At the r2SCAN meta-GGA level, NbRh3In2 (space group P4/mmm) shows a unit-cell parameter a of 3.002 angstrom, a c of 10.79 angstrom, a calculated density of 10.79 g/cm³, a mean distance to the closest neighbouring atom of 2.773 angstrom and a mean Nb–neighbor distance (8 nearest neighbors) of 2.776 angstrom.
According to r2SCAN meta-GGA, the (11-20) face of Cu4Al3 (space group R3m) (6.8 Å thick film) has a theoretical Eg of 0.00 eV. Measurements on bulk Cu4Al3 (monoclinic) find a band gap of 0 eV (metallic, no gap).
According to mTASK, an aluminum substitutional on zinc (Al_{Zn}) in La2Rh3Zn (space group R-3m) (1 out of 4) has an electronic density of states near the Fermi level (within about 0.4 eV) of 0.393 states/eV per atom.
At the DFT (PBEsol) level, the (11-20) face of RuRhCoAl3 (space group P3m1) (8.3 Å thick film) shows an electronic density of states near the Fermi level (within about 0.2 eV) of 0.714 states/eV per atom.
According to HSEsol, a bismuth substitutional on sulfur (Bi_{S}) (site 3 of 4) in Pt4S4Se3Te (space group Pm) (1 out of 8) has an electronic density of states near the Fermi level (within about 0.4 eV) of 0.183 states/eV per atom.
According to r2SCAN meta-GGA, a zinc substitutional on cobalt (Zn_{Co}) (site 1 of 3) in La2Co3NiSi4 (space group C222) (1 out of 9) has an electronic density of states near the Fermi level (within about 0.4 eV) of 0.541 states/eV per atom, a spin polarization around the Fermi energy of 2.19 % and a maximum spin magnetic moment on a single atom of 1.327 μB.
At the PET-OMAD-S (machine-learned potential) level, MgAg3In3 (space group R-3) shows a lowest zone-center optical phonon frequency (negative if imaginary) of 39.01 cm^-1.
According to MS-PBEl, neutral aluminum on the gallium site (Al_{Ga}) (site 4 of 5) in Ga5Al3P5As3 (space group P1) (pure-element reservoirs, 32-atom supercell) (remark: doubtful: it includes the strain energy of another functional's geometry) has a defect formation enthalpy ΔHf of -0.22 eV.
According to HSE06 hybrid DFT, In4GaAl2P7 (space group Imm2) has a unit-cell parameter a of 4.040 angstrom, a cell parameter along the b axis of 4.038 angstrom and a c of 40.04 angstrom.
According to HSE06 hybrid DFT, a zinc substitutional on iron (Zn_{Fe}) in LiLa2FeO6 (space group R-3) (1 out of 4) (remark: not the ground state; doubtful) has a theoretical largest energy gap near the Fermi level of 1.016 eV and a theoretical gap between the highest occupied and lowest unoccupied levels of 1.016 eV.
At the DFT-LDA level, Ni substituting for Cu (next to 6 Co and 6 Cu) in Co3Cu4 (space group R-3m) (25% Ni) shows an electronic density of states near the Fermi level (within about 0.4 eV) of 1.048 states/eV per atom, a spin polarization around the Fermi energy of -58.59 %, a total magnetic moment per cell of 5.136 μB and a maximum spin magnetic moment on a single atom of 1.546 μB.
According to r2SCAN meta-GGA, a neutral barium vacancy (V_{Ba}) (site 2 of 2) in BaPdTe (space group P-6m2) (pure-element reservoirs, 36-atom supercell) has a defect formation enthalpy ΔHf of 3.77 eV.
At the r2SCAN meta-GGA level, a neutral Zr vacancy (site 3 of 3) in Zr5S8 (space group C2/m) (26-atom cell, Zr-rich) shows a defect formation enthalpy ΔHf of 3.32 eV.
According to DFT (PBEsol), Ni2AgCuAl6 (space group P3m1) has a bulk modulus of 124 GPa.
According to BEEF-vdW, a molybdenum substitutional on copper (Mo_{Cu}) in orthorhombic SrCuO2 (1 out of 8) (remark: doubtful) has a total magnetic moment per cell of 0.004 μB.
At the TM level, the (10-10) surface of IrAl2 (space group P-62m) (18.4 Å film) shows an electronic density of states near the Fermi level (within about 0.2 eV) of 0.340 states/eV per atom.
At the MACE-MPA-0 (machine-learned potential) level, RbCrVCl6 (space group P312) shows a G_VRH of 8.06 GPa, a Hill-averaged Young's modulus of 20.61 GPa, a c11 of 41.23 GPa, a c12 of 14.50 GPa, a c13 of 7.78 GPa and a c33 of 15.51 GPa.
According to rVV10, a neutral nitrogen vacancy (V_{N}) in MgScNO (space group P4/mmm) (pure-element reservoirs, 32-atom supercell) (remark: doubtful: it includes the strain energy of another functional's geometry) has a defect formation enthalpy ΔHf of 4.35 eV.
At the r2SCAN meta-GGA level, the (110) face of MgPd2Zn (space group P4/mmm) (4.2 Å thick film) shows a WF of 4.23 eV.
At the HSE06 hybrid DFT level, a nickel substitutional on lithium (Ni_{Li}) in alpha-Li2O (1 out of 32) (remark: doubtful: it includes the strain energy of another functional's geometry) shows a substitution energy of 3.37 eV.
At the DFT (PBEsol) level, a zinc substitutional on aluminum (Zn_{Al}) in WAlO4 (space group C2/m) (dopant: Zn, 25%) shows a theoretical largest energy gap near the Fermi level of 0.500 eV and a theoretical gap between the highest occupied and lowest unoccupied levels of 0.000 eV.
According to r2SCAN meta-GGA, the (110) face of HfPdAgAl (space group F-43m) (9.1 Å thick film) has a WF of 4.13 eV.
At the PET-MAD-S 1.6 (machine-learned potential) level, GeBiSbTe4 (space group Cm) (remark: doubtful: it includes the strain energy of another functional's geometry) shows a ΔE_mix vs. R3m GeSb2Te4 and R3m GeBi2Te4 of -0.583 meV atom⁻¹.
According to HSE06 hybrid DFT, the (100) face of PdTe5 (space group P2/m) (10.2 Å thick film) has a WF of 4.91 eV.
At the r2SCAN meta-GGA level, the (100) face of TaNb3C2 (space group Pmn21) (4.6 Å thick film) shows an electronic density of states near the Fermi level (within about 0.2 eV) of 0.507 states/eV per atom.
According to r2SCAN+rVV10, a vanadium substitutional on aluminum in 2H-AlN (1 out of 36) has a total magnetic moment per cell of 2 μB and a maximum spin magnetic moment on a single atom of 1.571 μB.
At the AM05 level, the (100) face of HfRhNiZn (space group I-4m2) (4.0 Å thick film) (remark: doubtful: it includes the strain energy of another functional's geometry) shows a surface energy per unit area of 2.30 J/m².
According to HSE06 hybrid DFT, TiNi6Al (space group P4/mmm) has a theoretical Eg of 0.00 eV.
According to r2SCAN meta-GGA, the (100) face of SrAg2Te2 (space group I4/mmm) (6.3 Å thick film) has a WF of 3.82 eV.
At the r2SCAN+SOC level, the (001) surface of Sr2SiF8 (space group C2/m) (8.7 Å film) (remark: doubtful: it includes the strain energy of another functional's geometry) shows a surface energy per unit area of 0.59 J/m².
At the DFT (PBEsol) level, neutral cobalt on the tantalum site (Co_{Ta}) in TiTaCo2Al4 (space group Pmm2) (pure-element reservoirs, 32-atom supercell) shows a defect formation enthalpy ΔHf of -0.31 eV.
At the r2SCAN meta-GGA level, a carbon substitutional on nitrogen (C_{N}) (site 5 of 5) in Sc5Al3N8 (space group Pmmm) (dopant: C, 12.5%) shows a unit-cell parameter a of 3.035 angstrom, a cell parameter along the b axis of 4.428 angstrom, a c of 12.39 angstrom, a doped-site bond distance d_avg, averaged over the 6 nearest neighbours of 2.271 angstrom and a volume change per atom of 1.520 %.